We ran r²SCAN on PdNi2Se2 (I4/mmm) and found that its atomic volume is 16 Å³ per atom. When CdCs4Ge2O7 (P-1) is calculated with r²SCAN, the m_e* at 15° from [111] is 0.41 m_0, the m_e* at 12° from [1−11] is 0.49 m_0 and the m_e* at 13° from [10−1] is 0.56 m_0.